First-principles data

Formula, Theory, Remark, "Standard deviation over samples of the activation energy of the defect's diffusivity (charge +1, 100 to 400 °C) [eV]"
interstitial H in a non-crystalline In-Ga-Zn mixed oxide (In:Ga:Zn = 2:1:1 by moles of metal), HSE06 (relaxed in HSE06) + transition-state theory with r2SCAN prefactors, "a learned potential made the glass; the activation energy is too high, to judge by measurements", 0.19